Calculations on NaAlGe$_{2}$P$_{4}$ (space group Pc) with r²SCAN yield a ρ of 3.02 g/cm3, a formation energy with respect to competing phases of 140 meV atom⁻¹ and a cohesive energy per atom of 3.48 eV per atom.
Calculations on Ru$_{3}$B (space group P6$_{3}$22) with r²SCAN yield a ρ of 10.59 g/cm3, a formation energy with respect to competing phases of 348 meV atom⁻¹, a cohesive energy per atom of 6.09 eV per atom and a total density of states (TDOS) at E$_{F}$ of 1.16 per eV per atom.
Calculations on HfFe6Sn6 (space group P6/mmm) with r²SCAN yield a ρ of 9.19 g/cm3, a formation energy with respect to competing phases of 65 meV atom⁻¹, a cohesive energy per atom of 4.14 eV per atom and a total density of states (TDOS) at E$_{F}$ of 0.25 per eV per atom.
With r²SCAN, we obtain for IrAsS (space group Pmn2$_{1}$) a ρ of 9.79 g/cm3, a formation energy with respect to competing phases of 39 meV atom⁻¹ and a cohesive energy per atom of 4.98 eV per atom. Experimentally, IrAsS (pyrite type, Pa-3) has a density of 10.23 g/cm³ (298 K, X-ray density).
Calculations on MgAs$_{2}$N$_{4}$ (space group R$\bar{3}$) with r²SCAN yield a ρ of 4.27 g/cm3, a formation energy with respect to competing phases of 269 meV atom⁻¹ and a cohesive energy per atom of 3.82 eV per atom.
With r²SCAN, we obtain for Zr3TiSb5 (space group P63/mcm) a ρ of 7.58 g/cm3, a formation energy with respect to competing phases of 187 meV atom⁻¹, a cohesive energy per atom of 4.33 eV per atom and a total density of states (TDOS) at E$_{F}$ of 0.71 per eV per atom.
With r2SCAN+rVV10, we obtain for Ti$_{3}$Te$_{2}$S$_{4}$ (space group R$\bar{3}$m) a ρ of 4.46 g/cm3, a formation energy with respect to competing phases of 78 meV atom⁻¹, a cohesive energy per atom of 4.81 eV per atom and a total density of states (TDOS) at E$_{F}$ of 0.30 per eV per atom.
Calculations on Zr$_{6}$RhGa$_{2}$ (space group P$\bar{6}$2m) with r²SCAN yield a ρ of 7.16 g/cm3, a formation energy with respect to competing phases of 12 meV atom⁻¹, a cohesive energy per atom of 5.57 eV per atom and a total density of states (TDOS) at E$_{F}$ of 1.12 per eV per atom.